When the (100) face of Sr-Ir-Pd-Ga compound SrIrPdGa$_{2}$ (space group P4/nmm, No. 129) (t$_{film}$ = 8.7 Å) is calculated with LDA, the work function φ is 3.67 eV.
When the (11-20) surface of Rh3Zn2Sb (space group P-3m1) (8.7 Å film) is calculated with r2SCAN+SOC, the work function φ is 4.83 eV.
When the (100) surface of Hf2Ir (space group I4/mmm) (8.1 Å film) is calculated with PBEsol, the work function φ is 3.89 eV.
When the (100) face of Mg-Ir-Cu compound Mg$_{3}$IrCu (space group Cmcm, No. 63) (t$_{film}$ = 6.7 Å) is calculated with HSE06 (remark: doubtful: the cell's symmetry or starting geometry may have kept it from a lower structure), the work function φ is 3.97 eV.
When the (110) face of Mg-Ir-Zn compound MgIrZn (space group I4mm, No. 107) (t$_{film}$ = 17.8 Å) is calculated with HSE06, the work function φ is 4.30 eV.
We ran r2SCAN on the (100) surface of Zr3Cr2N5 (space group C2/m) (17.5 Å film) and found that its work function φ is 4.19 eV.
When a neutral W vacancy in a sheet of TaWS$_{3}$Se (36-atom supercell) is calculated with r2SCAN (remark: doubtful), the work function φ is 5.73 eV.
We ran HSE06 on the (100) face of Ba$_{8}$Au$_{2}$P (barium gold phosphide) (space group C2/m, No. 12) (t$_{film}$ = 19.9 Å) and found that its work function φ is 2.38 eV.
When the (110) face of Zr-Ti-Au compound Zr$_{2}$TiAu (space group P4/mmm, No. 123) (t$_{film}$ = 8.8 Å) is calculated with LDA, the work function φ is 4.09 eV.
We ran PBEsol on the (110) surface of half-Heusler TaCoSn (space group F-43m) (6.2 Å film) and found that its work function φ is 4.57 eV.
When the (110) face of Nb-Mo compound Nb$_{2}$Mo$_{3}$ (space group P4/mmm, No. 123) (t$_{film}$ = 9.0 Å) is calculated with MS1, the work function φ is 4.36 eV.
We ran PBEsol on the (010) face of In-Al compound In$_{5}$Al (space group Cmmm, No. 65) (t$_{film}$ = 13.2 Å) and found that its work function φ is 4.21 eV.
When the (110) face of V-Cr-Mn compound VCr$_{2}$Mn (space group F$\bar{4}$3m, No. 216) (t$_{film}$ = 4.0 Å) is calculated with r2SCAN+rVV10 (remark: doubtful: the run may have ended in a false, metastable or unconverged electronic or spin state), the work function φ is 4.30 eV.
When the (10$\bar{1}$0) face of Ti-Ir-Co compound Ti$_{3}$IrCo$_{2}$ (space group P$\bar{3}$m1, No. 164) (t$_{film}$ = 3.7 Å) is calculated with r2SCAN (remark: doubtful), the work function φ is 3.73 eV.
When the (110) face of CaLaS$_{2}$ (calcium lanthanum sulfide) (space group P4/mmm, No. 123) (t$_{film}$ = 14.3 Å) is calculated with HSE06, the work function φ is 1.89 eV.
We ran r2SCAN on the (101) face of Sc-Pt-Ni compound Sc$_{5}$PtNi$_{4}$ (space group P4/mmm, No. 123) (t$_{film}$ = 9.3 Å) and found that its work function φ is 3.70 eV.
We ran PBEsol on the (010) face of Ba$_{2}$CaNbO$_{6}$ (barium calcium niobium oxide) (space group C2/m, No. 12) (t$_{film}$ = 11.9 Å) and found that its work function φ is 5.54 eV.
Experimentally, Ni2Si (Pnma) has a work function of 4.9 eV. We ran HSEsol on the (010) face of Ni$_{2}$Si (nickel silicide) (space group Pmmn, No. 59) (t$_{film}$ = 3.8 Å) and found that its work function φ is 5.09 eV.
When the (100) face of Hf-Fe-Ni compound Hf$_{6}$FeNi (space group I4/mmm, No. 139) (t$_{film}$ = 6.7 Å) is calculated with r2SCAN, the work function φ is 3.86 eV.
We ran PBEsol on a (100)-oriented film of CaZn$_{2}$GaSi (calcium zinc gallium silicide) (thickness: approx. 8 Å, indexing: ordered cell, substitution: Ba for outermost Ca) and found that its work function φ is 3.39 eV.
We ran r2SCAN+SOC on the (010) surface of HfZr4CN4 (space group Imm2) (4.6 Å film) and found that its work function φ is 2.68 eV.
When the (001) face of Ti$_{4}$MnSe$_{8}$ (titanium manganese selenide) (space group F$\bar{4}$3m, No. 216) (t$_{film}$ = 15.5 Å) is calculated with PBEsol, the work function φ is 4.92 eV.
When a sheet of SbTeBr (space group P3m1) (5 layers) is calculated with LAK (remark: doubtful), the work function φ is 6.46 eV.
We ran rVV10 on the (010) surface of PuNiC2 (space group Amm2) (4.5 Å film) and found that its work function φ is 3.65 eV.
We ran r2SCAN on the (100) surface of Co2B (space group I4/mcm) (4.9 Å film) (remark: doubtful) and found that its work function φ is 3.98 eV.
When the (010) face of FeCr$_{2}$S$_{4}$ (iron chromium sulfide) (space group C2/m, No. 12) (t$_{film}$ = 4.7 Å) is calculated with r2SCAN (remark: doubtful), the work function φ is 5.28 eV.
When an ordered PbSe$_{0.4}$Te$_{0.6}$(100) slab (space group I4/mmm, No. 139) (t$_{film}$ = 6.7 Å) is calculated with LDA, the work function φ is 4.50 eV.
We ran MS-B86bl on the (11$\bar{2}$0) face of W$_{2}$MoCrN$_{4}$ (tungsten molybdenum chromium nitride) (space group P$\bar{6}$m2, No. 187) (t$_{film}$ = 7.0 Å) and found that its work function φ is 4.23 eV.
We ran HISS on a freestanding sheet of TaMoSe$_{4}$ (tantalum molybdenum selenide) (space group Pmma, No. 51) (layer count 1) and found that its work function φ is 5.79 eV.
When the (101) face of Mo-Ru-Al compound MoRu$_{3}$Al$_{2}$ (space group P4/mmm, No. 123) (t$_{film}$ = 8.5 Å) is calculated with LDA, the work function φ is 4.48 eV.
We ran HSE06 on the (100) surface of CaPd2Sn (space group Pna21) (3.7 Å film) and found that its work function φ is 3.30 eV.
We ran LDA on a (10$\bar{1}$0)-oriented film of Pt (thickness t ≈ 10 Å) and found that its work function φ is 5.89 eV.